Simulation summary

crystal; space group; method; cell volume per atom [A^3/atom]
Sc2CF2 MXene; P-3m1; BEEF-vdW; 14
HfTaSi; Ima2; PET-OMat-S (machine-learned potential); 17
SnPb5SeTe3S2; Pm; PBEsol; 31
LaZnGa3; P2_1/m; PBEsol; 19